YReB$_{4}$ (space group Pbam, #55), r2SCAN structure, axes c < a < b by PBEsol → areal ballistic conductance for transport normal to the (001) plane 0.308 ×10¹⁵ S/m², areal ballistic conductance for transport normal to the (100) plane 0.341 ×10¹⁵ S/m², areal ballistic conductance for transport normal to the (010) plane 0.235 ×10¹⁵ S/m², areal ballistic conductance for transport normal to the (110) plane 0.327 ×10¹⁵ S/m², areal ballistic conductance for transport normal to the (101) plane 0.334 ×10¹⁵ S/m², areal ballistic conductance for transport normal to the (011) plane 0.302 ×10¹⁵ S/m²
Au$_{3}$Cd (space group Pm-3m, #221) by PBEsol (remark: not checked against measurements) → areal ballistic conductance for transport normal to the (001) plane 0.829 ×10¹⁵ S/m², areal ballistic conductance for transport normal to the (110) plane 0.871 ×10¹⁵ S/m², areal ballistic conductance for transport normal to the (111) plane 0.840 ×10¹⁵ S/m², mean ballistic G/A, averaged over all planes 0.847 ×10¹⁵ S/m²
LaZnSn (space group P6$_{3}$/mmc, #194), r2SCAN structure by r2SCAN + spin-orbit coupling → areal ballistic conductance for transport normal to the (0001) plane 0.0626 ×10¹⁵ S/m², areal ballistic conductance for transport normal to the (10-10) plane 0.0940 ×10¹⁵ S/m², areal ballistic conductance for transport normal to the (11-20) plane 0.0949 ×10¹⁵ S/m², areal ballistic conductance for transport normal to the (10-11) plane 0.0944 ×10¹⁵ S/m²
VCoB3 (space group Cmcm), r2SCAN structure, axes c < a < b by r²SCAN → areal ballistic conductance for transport normal to the (001) plane 0.653 ×10¹⁵ S/m², areal ballistic conductance for transport normal to the (100) plane 0.631 ×10¹⁵ S/m², areal ballistic conductance for transport normal to the (010) plane 0.337 ×10¹⁵ S/m², areal ballistic conductance for transport normal to the (110) plane 0.624 ×10¹⁵ S/m², areal ballistic conductance for transport normal to the (101) plane 0.616 ×10¹⁵ S/m², areal ballistic conductance for transport normal to the (011) plane 0.646 ×10¹⁵ S/m²
Lu$_{3}$Cu$_{4}$Si$_{4}$ (space group Immm, #71), r2SCAN structure, axes a < b < c by r²SCAN → areal ballistic conductance for transport normal to the (111) plane 0.316 ×10¹⁵ S/m²
TaPt$_{3}$ (space group Pmmn, #59), r2SCAN structure, axes a < c < b by r²SCAN → areal ballistic conductance for transport normal to the (001) plane 0.284 ×10¹⁵ S/m², areal ballistic conductance for transport normal to the (100) plane 0.537 ×10¹⁵ S/m², areal ballistic conductance for transport normal to the (010) plane 0.553 ×10¹⁵ S/m², areal ballistic conductance for transport normal to the (110) plane 0.523 ×10¹⁵ S/m², areal ballistic conductance for transport normal to the (101) plane 0.466 ×10¹⁵ S/m², areal ballistic conductance for transport normal to the (011) plane 0.438 ×10¹⁵ S/m²
La$_{2}$H$_{5}$ (space group I4$_{1}$/amd, #141), r2SCAN structure by r2SCAN + spin-orbit coupling → areal ballistic conductance for transport normal to the (001) plane 0.229 ×10¹⁵ S/m², areal ballistic conductance for transport normal to the (100) plane 0.156 ×10¹⁵ S/m², areal ballistic conductance for transport normal to the (110) plane 0.147 ×10¹⁵ S/m², areal ballistic conductance for transport normal to the (101) plane 0.184 ×10¹⁵ S/m², areal ballistic conductance for transport normal to the (111) plane 0.169 ×10¹⁵ S/m²
cubic Laves phase MgCu$_{2}$ by RPBE (remark: not checked against measurements) → areal ballistic conductance for transport normal to the (001) plane 0.867 ×10¹⁵ S/m², areal ballistic conductance for transport normal to the (110) plane 0.898 ×10¹⁵ S/m², areal ballistic conductance for transport normal to the (111) plane 0.847 ×10¹⁵ S/m², mean ballistic G/A, averaged over all planes 0.879 ×10¹⁵ S/m²
Na$_{3}$Cu$_{4}$S$_{4}$ (space group Pbam, #55), r2SCAN structure, axes c < a < b by PBEsol → areal ballistic conductance for transport normal to the (001) plane 0.364 ×10¹⁵ S/m², areal ballistic conductance for transport normal to the (100) plane 0.0356 ×10¹⁵ S/m², areal ballistic conductance for transport normal to the (010) plane 0.0288 ×10¹⁵ S/m², areal ballistic conductance for transport normal to the (110) plane 0.0351 ×10¹⁵ S/m², areal ballistic conductance for transport normal to the (101) plane 0.324 ×10¹⁵ S/m², areal ballistic conductance for transport normal to the (011) plane 0.353 ×10¹⁵ S/m²
TaMoN (space group P4/nmm, #129), r2SCAN structure by r²SCAN (remark: the lattice has imaginary phonons at 295 K in one or more functionals) → areal ballistic conductance for transport normal to the (001) plane 0.205 ×10¹⁵ S/m², areal ballistic conductance for transport normal to the (100) plane 0.742 ×10¹⁵ S/m², areal ballistic conductance for transport normal to the (110) plane 0.650 ×10¹⁵ S/m², areal ballistic conductance for transport normal to the (101) plane 0.693 ×10¹⁵ S/m², areal ballistic conductance for transport normal to the (111) plane 0.633 ×10¹⁵ S/m²
La$_{2}$CuGe$_{6}$ (space group Amm2, #38), r2SCAN structure, axes b < a < c by PBEsol → areal ballistic conductance for transport normal to the (111) plane 0.327 ×10¹⁵ S/m²
LiZrSe$_{2}$ (space group P-3m1, #164), r2SCAN structure by r2SCAN + spin-orbit coupling (remark: the lattice has imaginary phonons at 295 K in one or more functionals) → areal ballistic conductance for transport normal to the (0001) plane 0.187 ×10¹⁵ S/m², areal ballistic conductance for transport normal to the (10-10) plane 0.523 ×10¹⁵ S/m², areal ballistic conductance for transport normal to the (11-20) plane 0.521 ×10¹⁵ S/m², areal ballistic conductance for transport normal to the (10-11) plane 0.469 ×10¹⁵ S/m²
Cu$_{2}$ScAl (space group Fm-3m, #225) by PBEsol (remark: not checked against measurements) → areal ballistic conductance for transport normal to the (001) plane 0.586 ×10¹⁵ S/m², areal ballistic conductance for transport normal to the (110) plane 0.610 ×10¹⁵ S/m², areal ballistic conductance for transport normal to the (111) plane 0.652 ×10¹⁵ S/m², mean ballistic G/A, averaged over all planes 0.620 ×10¹⁵ S/m²
D022 Al3Nb (space group I4/mmm), r2SCAN structure by HSE06 → areal ballistic conductance for transport normal to the (001) plane 0.0720 ×10¹⁵ S/m², areal ballistic conductance for transport normal to the (100) plane 0.0758 ×10¹⁵ S/m², areal ballistic conductance for transport normal to the (110) plane 0.0751 ×10¹⁵ S/m², areal ballistic conductance for transport normal to the (101) plane 0.0794 ×10¹⁵ S/m², areal ballistic conductance for transport normal to the (111) plane 0.0779 ×10¹⁵ S/m²
rhombohedral P, r2SCAN structure by PBEsol (remark: without dispersion, so weakly bound layers or chains may lie too far apart) → areal ballistic conductance for transport normal to the (0001) plane 0.243 ×10¹⁵ S/m², areal ballistic conductance for transport normal to the (10-10) plane 0.256 ×10¹⁵ S/m², areal ballistic conductance for transport normal to the (11-20) plane 0.260 ×10¹⁵ S/m², areal ballistic conductance for transport normal to the (10-11) plane 0.259 ×10¹⁵ S/m²
Ir3Si (space group I4/mcm), r2SCAN structure by HSE06 → areal ballistic conductance for transport normal to the (001) plane 0.394 ×10¹⁵ S/m², areal ballistic conductance for transport normal to the (100) plane 0.412 ×10¹⁵ S/m², areal ballistic conductance for transport normal to the (110) plane 0.417 ×10¹⁵ S/m², areal ballistic conductance for transport normal to the (101) plane 0.409 ×10¹⁵ S/m², areal ballistic conductance for transport normal to the (111) plane 0.417 ×10¹⁵ S/m²